Calculated properties

formula  symmetry  system  method  remark  ionization potential (IP) [eV]
Ag₂BrI  P6₃mc, hexagonal  isolated sheet, 2-layer slab  r2SCAN+D3(BJ)  doubtful  6.33
cesium sodium cadmium antimonide CsNaCd₂Sb₂  P-3m1, trigonal  (11-20) slab, thickness t = 9.7 Å  r²SCAN  -  3.63
rock-salt SrS (0 0 1) surface  -  thickness t = 17.9 Å  r²SCAN  -  4.75
Cd₃S₂Se (0 1 0) surface  Cc, monoclinic  thickness t = 7.3 Å  HSE06  -  6.43